First-principles data

Crystal & Space group & Functional & Lowest photon energy hν with α ≥ 10 μm⁻¹ [eV] & Reflectance at 589 nm [%] & Optical constant n at 589 nm & Extinction coefficient k at 589 nm & Optical constant n at 193 nm & Extinction coefficient k at 193 nm \\
\hline
Hf3GeO8 & P2 & HSE06 hybrid DFT & 6.327 & 11.34 & 2.016 & 0.000 & 2.555 & 0.176 \\